First-principles data

TlCoCl3 (space group P63/mmc), (10-10) surface, 17.6 Å film by r²SCAN => magnetic moment 0.60 μ_B/atom
Co-Pd-Zn compound CoPd3Zn4 (space group P4/mmm) by SOGGA => N(E) within ~0.4 eV of EF 0.443 states/eV per atom
titanium sulfide (Ti2S3) (space group P-31c), neutral titanium-site vacancy (site 2 of 3), periodic cell with 40 atoms by HSE => N(E) within ~0.4 eV of EF 0.361 states/eV per atom
Sr-Ca-Ga compound SrCa2Ga2 (space group I4/mmm), (100) slab, film 14.5 angstroms in thickness by LDA => N(E) within ~0.2 eV of EF 0.869 states/eV per atom
Y-Pt-Pd compound YPt5Pd2 (space group Pbam), nickel-on-palladium substitution, substituted fraction x = 1/8 by MACE-MPA-0 (machine-learned potential) => substitutional energy 0.31 eV
Cu2InGaS4 (space group I-42m) by r²SCAN => formation energy per atom -0.68 eV/atom
Ta6Cr5Mn (space group Immm), (001) surface, 19.4 Å film by HISS (remark: doubtful: it includes the strain energy of another functional's geometry) => surface energy per unit area 3.30 J m-2
cesium gold arsenide (Cs2AuAs) (space group Cmcm), neutral arsenic-site vacancy, periodic cell with 32 atoms by r2SCAN+D3(BJ)-ATM (remark: doubtful: the moment doesn't fit the electron count, so bands are partly filled on this k-mesh) => M_tot per cell 0.695 Bohr magnetons, maximum local spin moment 0.032 Bohr magnetons